Computed values

With PET-OMAD-S (machine-learned potential), we obtain for Mo₂CSi in P6₃/mmc an E_f of -0.2 eV per atom.

With DFT-r2SCAN, we obtain for AlBN₂ in P4̄m2 (at 7.5 GPa) a softest optical mode frequency at q = 0 (negative if unstable) of 249.9 1/cm, a lattice thermal conductivity (κxx + κyy + κzz)/3 at 300 K of 156.2 W/m·K, a κph(300 K) perpendicular to the c axis of 180.2 W/m·K and an average lattice thermal conductivity of the isotopically pure crystal at 300 K of 161.1 W/m·K.

Calculations on SrLa₂Se₂F₄ in I4/mmm with SevenNet-0+D3(BJ) (machine-learned potential) (remark: without LO-TO splitting) yield an ω_max(Γ) of 333 1/cm.

Calculations on ScMnRuSi₂ in I4̄m2 with PBEsol+DMFT yield a theoretical band-gap energy of 0.0 eV.

Calculations on ordered In₀.₂₅Al₀.₇₅Sb in I4̄2m (-2% equibiaxial strain in (100)) with DFT-r2SCAN yield a V/N of 30 Å³ per atom.

With DFT-r2SCAN, we obtain for MgCdZn2O4 in I-4m2 (+1% biaxial strain in the (001) plane) a V/N of 11 Å³ per atom.

With DFT-PBEsol, we obtain for Ti₃MoSi₂ in P3̄m1 an electronic DOS in a window of about ±0.2 eV centered on the Fermi energy of 0.740 states/eV per atom, a G_VRH of 53.13 GPa, an E_VRH of 144.7 GPa, an elastic stiffness c11 of 252.7 GPa, an elastic stiffness c12 of 186.0 GPa and an elastic stiffness c13 of 85.88 GPa.

Calculations on Hg₃ZnS₂Te₂ in Pmm2 ((001) biaxial strain, ε∥ = +2.4%, ε⊥ = 0) with PET-OMat-S+D3(BJ) (machine-learned potential) yield a strain energy of 10.02 meV/atom and a direction-averaged in-plane stress σip (positive for tension) of 2.224 GPa.